| Compound | Space group | Case | Theory | Remark | Result |
|---|---|---|---|---|---|
| Cd₃PbSSeTe₂ | Fmmm | - | r²SCAN | - | mean Cd–neighbor distance (6 nearest neighbors) 2.962 Å |
| Cs2PdAuO4 | Amm2 | - | GGA-PBEsol | - | average DOS within approximately ±0.4 eV of the Fermi level 0.555 states/eV per atom |
| BaO₆Br₂ | C2/c | (010) slab, 8.1 Å thick | r²SCAN | - | surface formation energy 0.34 J/m2 |
| TaNb2Si6 | C222 | - | PET-OMAD-S (machine-learned potential) | - | θ_D^el 568.4 K |
| TiCrGa₆ | P4/mmm | - | MACE-MPA-0 (machine-learned potential) | - | atomic volume 15.4 Å³/atom |
| PtPdCu₂ | - | thin (110)-oriented layer, thickness ~8 Å, Ag replacing the outermost Cu atoms | HSE06 | - | WF 4.81 eV |
| MnFe₄Ni | Amm2 | (010) slab, 7.1 Å thick | GGA-PBEsol | - | net magnetic moment μ 2.15 μ_B/atom |
| CdZnTe2 | Cm | Al substituting for Zn (site 3 of 4), 1 in 12 | HSE06 | - | calculated energy separation between the highest filled and lowest empty states 0.000 eV |
| molybdenum mononitride | P6₃/mmc | - | LDA | - | average DOS within approximately ±0.4 eV of the Fermi level 0.421 states/eV per atom |
| WCrFeAl | F-43m | neutral Al-on-W antisite defect, relative to the pure elements, supercell of 32 atoms | GGA-PBEsol | - | defect formation enthalpy ΔH_f -0.35 eV |
| TaV4Ga3 | Immm | (010) surface, 10.3 Å film | HSE06 | - | calculated band gap 0.00 eV |
| V4Fe4Ir5 | I4/m | - | SevenNet-l3i5 (machine-learned potential) | - | lowest optical-branch frequency at the BZ center (negative for an imaginary mode) 60.47 1/cm |
| OsHBr₄Cl₂ | P-1 | - | rev-vdW-DF2 | - | ΔH_f -0.40 eV atom⁻¹ |
| FePt₂ | - | thin (10-10)-oriented layer, slab thickness of about 13 Å | PBEsol+DMFT | - | largest long-lived d-shell local moment in the paramagnetic state 2.915 Bohr magnetons; largest instantaneous d-shell magnetic moment 3.045 Bohr magnetons |
| beta-tungsten monoboride | - | Zr substitutional on W, 1/14 substitution | GGA-PBEsol | - | energy of substitution -1.07 eV |
| Mg₂HfGa₅ | I4/mmm | (100) slab, 4.0 Å thick | r²SCAN | - | WF 3.99 eV |
| Hg₃SeTe₂ | I-4m2 | - | HSE03 | - | calculated band gap 0.00 eV |
| V₂Pd | Fd-3m | Cd substitutional on Pd, 1/8 substitution | HISS | - | average DOS within approximately ±0.4 eV of the Fermi level 0.559 states/eV per atom |
| Ag₈As | I4/mmm | (100) slab, 17.3 Å thick | LDA | - | WF 4.38 eV |
| CuNiSbS3 | P212121 | (010) surface, 3.7 Å film | vdW-DF2 | - | IP 5.49 eV |
| Mg₂HfCu₉ | R-3m | - | r²SCAN | - | average DOS within approximately ±0.4 eV of the Fermi level 0.470 states/eV per atom |
| Mg2La2Sb2N | I4/mmm | (100) surface, 9.1 Å film | r²SCAN+SOC | doubtful: it includes the strain energy of another functional's geometry | surface formation energy 0.95 J/m2 |
| Ga₄AlP₄As | I-4m2 | neutral Al-on-P antisite defect (next to 2 Al and 2 Ga), relative to the pure elements, supercell of 50 atoms | MACE-MPA-0 (machine-learned potential) | - | defect formation enthalpy ΔH_f 2.43 eV |
| PtAl₃ | Pnma | (100) slab, 13.7 Å thick | mBEEF | - | WF 4.46 eV |
| MgLa₇ | Fm-3m | neutral missing La atom (next to 12 La), periodic cell with 32 atoms | r²SCAN | - | average outward movement of the atoms coordinating the defect site 0.100 Å; maximum atomic displacement in the host lattice 0.100 Å |
| V₁₁Mo | Immm | (001) slab, 6.3 Å thick | GGA-PBEsol | - | calculated band gap 0.00 eV |
| Sr₂AgCu₃P₄ | P-4m2 | neutral missing Cu atom (5-fold site), periodic cell with 30 atoms | rVV10 | - | average DOS within approximately ±0.4 eV of the Fermi level 0.381 states/eV per atom |
| AlB2-type niobium diboride | P6/mmm | Ba substitutional on Nb, 1/8 substitution | GGA-PBEsol | - | energy of substitution 7.24 eV |
| LaYSc₈Ni₁₀ | I4/mmm | - | SOGGA | doubtful: it includes the strain energy of another functional's geometry | mixing enthalpy with respect to P4/mmm YSc₄Ni₅ and P4/mmm LaSc₄Ni₅ 7.818 meV atom⁻¹ |
| LiAlSi₂O₆ | C222 | neutral missing O atom (2-fold site), relative to the pure elements, supercell of 40 atoms | HSE06 | - | defect formation enthalpy ΔH_f 6.03 eV |
| ZrNi₃Ge₂Si₂ | Pm | neutral missing Si atom (10-fold site), relative to the pure elements, supercell of 32 atoms | HSE06 | doubtful: it includes the strain energy of another functional's geometry | defect formation enthalpy ΔH_f 0.46 eV |
| Hf₂NbS₃Te₃ | P3m1 | Bi substitutional on Te (site 2 of 3), 1/12 substitution | PET-OMAD-S (machine-learned potential) | doubtful: it includes the strain energy of another functional's geometry | energy of substitution 1.22 eV |